Computed values

At the HSE06 ΔSCF on r2SCAN+rVV10 geometries level, a surface O atom (bonded to 2 Hf, and to Ta of the adsorbate; 0.1 Å above the adsorbate-free surface's top heavy atom; one of 2 alike) beside the adsorbed product of the step O-H* + TaCl5 → O-TaCl4* + HCl on hydroxylated monoclinic HfO$_{2}$(001) surface (7.6 bridging OH/nm²) (adsorbate coverage of 0.95 per nm²) (remark: its lab check passed, but had no case like this; the product may have lower forms) shows a binding energy E$_{b}$ of the oxygen 1s level with respect to the vacuum level of the surface without adsorbates (calibrated to one measured line) of 535.56 eV and an O 1s chemical shift referenced to the substrate's own O 1s line of 0.25 eV.